Simulation summary

Formula & Functional & Remark & Static dielectric constant \\
\hline
amorphous Sb$_{40}$Te$_{24}$Se$_{36}$ & DFT (r2SCAN) & a learned potential made the glass & 38.4 \\
amorphous Al40Si30Y30 oxynitride with 23% N & DFT (r2SCAN) & a learned potential made the glass & 10.4 \\
amorphous (SiO$_{2}$)$_{0.889}$(Al$_{2}$O$_{3}$)$_{0.111}$ & DFT (r2SCAN) & a learned potential made the glass & 4.25 \\
amorphous Ge$_{15}$Te$_{5}$Se$_{80}$ & DFT (r2SCAN) & a learned potential made the glass & 8.30 \\
amorphous Si$_{0.83}$Al$_{0.17}$O$_{1.775}$N$_{0.093}$ & DFT (r2SCAN) & a learned potential made the glass & 4.99 \\
amorphous Ge$_{10}$Sb$_{28}$Te$_{5}$Se$_{57}$ & DFT (r2SCAN) & a learned potential made the glass & 19.3 \\
amorphous (In$_{2}$O$_{3}$)$_{0.333}$(GeO$_{2}$)$_{0.4}$(WO$_{3}$)$_{0.267}$ & DFT (r2SCAN) & a learned potential made the glass & 14.9 \\
amorphous (ZnO)$_{0.6}$(GeO$_{2}$)$_{0.23}$(WO$_{3}$)$_{0.17}$ & DFT (r2SCAN) & a learned potential made the glass & 10.4 \\
amorphous 65SiO$_2$·35BaO & DFT (r2SCAN) & a learned potential made the glass & 8.43 \\
amorphous Si46C33H21 at 2.357 g/cm³ & DFT (r2SCAN) & a learned potential made the glass & 10.1 \\
amorphous Ge20Ga15Se35Te30 & DFT (r2SCAN) & a learned potential made the glass & 16.8 \\
amorphous H50C33Si17 at 2.087 g/cm³ & DFT (r2SCAN) & a learned potential made the glass & 5.51 \\
amorphous Ge$_{18}$Sb$_{8}$Se$_{74}$ & DFT (r2SCAN) & a learned potential made the glass & 9.88 \\
amorphous Hf$_{0.54}$Si$_{0.39}$Al$_{0.07}$O$_{0.786}$N$_{0.786}$ & DFT (r2SCAN) & a learned potential made the glass & 15.5 \\
amorphous Ge$_{33}$Se$_{67}$ & DFT (r2SCAN) & a learned potential made the glass & 8.45 \\
amorphous Ge$_{24}$Sb$_{36}$Se$_{40}$ & DFT (r2SCAN) & a learned potential made the glass & 23.4 \\